1. monoclinic Rb₂Zn(SO₄)₂·6H₂O (P2₁/c): r2SCAN meta-GGA S 3p orbital occupancy per atom 1.2, occupied S 3p band center relative to the valence band maximum -5.57 eV, O 2p orbital occupancy per atom 5.0, occupied O 2p band center relative to the valence band maximum -2.98 eV